Formula & System & Functional & Remark & Frozen-atom removal energy (to take neutral AlF far away with every atom frozen) [eV] \\
\hline
α-Al2O3(0001) slab with O exchanged for 2 F at a density of 7.3 per nm², starting from the clean surface & recoil ejection of AlF from the surface, outward normal kick, whole AlF moiety with shared ligands, anchored by 2 Al-O, 3 Al-F and 1 F-Al bonds, Al 1.30 Å below the highest atom, 1.37 nm² cell, 0 K & r2SCAN+rVV10 on r2SCAN geometries & not checked against measurements & 13.99 \\